Calculated properties

## α-cristobalite SiO2(101) with 4.9 single silanols per nm², band of the symmetric Ir-C stretch of CH bonded to two C and Ir (one mode per cell) at the reacting site after the step O-H* + Ir(MeCp)(chd) → O-Ir(chd)* + MeCpH (chd = 1,3-cyclohexadiene), 1.6 nm² cell
r2SCAN+rVV10 results
remark: such values missed their lab check in r2SCAN+rVV10; the product may have lower forms
wave number (harmonic): 426 cm^-1
harmonic frequency with H replaced by D: 392 cm^-1